Simulation summary

## MgCd₂S₃ (P6₃mc, No. 186)
HSE06 results
theoretical direct gap E_g,dir: 2.688 eV

## Li₂TeS (Cm, No. 8)
r2SCAN results
maximum phonon frequency at Γ (simulation cell): 395.9 cm^-1